## hydroxylated (1̄11) surface of monoclinic HfO₂ with 2.3 terminal and 2.3 bridging OH groups per nm², surface Hf atom (bonded to 6 O, and to C of the adsorbate; 1.6 Å below the adsorbate-free surface's top heavy atom) beside intact adsorbed RuCp2, surface coverage 0.76 nm⁻²
PBEsol ΔSCF on r2SCAN+rVV10 geometries results
remark: its lab check passed, but had no case like this; its calibration, in a metal, may not carry over; less sure, as electrons probably drifted into a level that the hole pulls down; less sure for a transition metal in a compound
core-level Hf 4f7/2 binding energy (from the vacuum level of the adsorbate-free surface, calibrated to one measured line): 21.17 eV